Computed values

compound & system & functional & remark & result \\
\hline
a free-standing (011) film of 6 cation layers cut from polar orthorhombic (Pca21) ZrO2 & polar axis c, with 1 × (F⁻ added on the positive face and O replaced by F on the negative face) per 38 Å² cell & one-shot HSE06 on r2SCAN+rVV10 orbitals and geometries & not checked against measurements; rough, as the bare film leaves this phase & ΔE per added surface charge pair vs. the bare slab (HF consumed, H$_{2}$O released, ΔE < 0 is favorable) -1.463 eV \\
freestanding (001)-oriented HfO$_{2}$ thin film 2 cation layers thick, cut from the ferroelectric orthorhombic Pca2_1 phase & polar axis: c, cell area: 26 Å², adsorbed H$_{2}$O: 2 per face, H⁺ moved from positive to negative face: 1 & r2SCAN on r2SCAN+rVV10 geometries & not checked against measurements; rough, as the bare film leaves this phase & H$_{2}$O adsorption energy per cell relative to the bare film (negative = favorable) -5.429 eV \\
a free-standing (001) film of 6 cation layers cut from polar orthorhombic (Pca21) Hf0.5Zr0.5O2 & polar axis c, Hf and Zr in alternate planes, with 1 × (O replaced by 2 Cl) on each face per 26 Å² cell, faces named by its polarization as cut & r2SCAN on r2SCAN+rVV10 geometries & not checked against measurements; the film left that phase as it relaxed, and what it became depends on the search; rough, as the bare film leaves this phase & formation energy of the Cl-substituted slab from the clean slab and HCl with loss of H$_{2}$O, per O replaced by 2 Cl (negative if favourable) -0.803 eV \\